Calculated properties

Formula	Space group	Theory	Result
AsCl4GaHg3S	P6_3mc, No. 186	r2SCAN+rVV10	calculated minimum vertical gap between the valence and conduction bands 3.37 eV; calculated band gap in the presence of spin-orbit coupling 3.05 eV
Tl2YGaCl6	R-3	r2SCAN+rVV10 shifted to the HSE06 gap	ordinary refractive index at 589 nm 2.02; RI at 589 nm (along c) 1.98
CoNbO6Ti	P4_2nm, No. 102	r2SCAN + SOC	r2SCAN+SOC band gap 0.82 eV
Bi2In4Mg	Cmmm, No. 65	r2SCAN+rVV10	stiffness matrix element C44 3.7 GPa; stiffness matrix element C55 10.7 GPa; stiffness matrix element C66 3.4 GPa
InLa12Sn3	P4/mmm, No. 123	r²SCAN	logarithmic derivative of the magnetic moment with respect to volume 8.08; modulus of hydrostatic compression 41.3 GPa
AsBi3	Pmm2, No. 25	r2SCAN+rVV10	unscreened plasma energy of the conduction electrons 2.05 eV; minimum unscreened plasma energy over polarizations 1.08 eV; lowest plasmon frequency 14.24 eV; plasmonic quality factor −ε1/ε2 at 633 nm 0.18; fraction of incident sunlight absorbed by an opaque specimen 29 %; visible transmittance T_vis at a film thickness of 10 nm 11 %
As2Te6Ti	C2/m, No. 12	r2SCAN+rVV10	ρλ figure of merit along the worst transport axis 52.6 ×10⁻¹⁶ Ω m²
MgRu4Sn6	I-42m, No. 121	r²SCAN	number of electrons in occupied 4d states per Ru atom 7.6; occupied Ru 4d band centre relative to EF -2.05 eV; number of electrons in occupied 5s states per Sn atom 1.4; occupied Sn 5s band centre relative to EF -7.25 eV; number of electrons in occupied 5p states per Sn atom 2.5; occupied Sn 5p band centre relative to EF -2.93 eV